First-principles data

1. IrAl (CsCl prototype), Σ3 (112)[1-10] symmetric tilt GB, H interstitial, areal solute density 1/0.88 nm⁻²: r2SCAN meta-GGA (remark: not checked against measurements) energy of the solute at its most stable segregation site minus that at an interstitial site in bulk IrAl -1.05 eV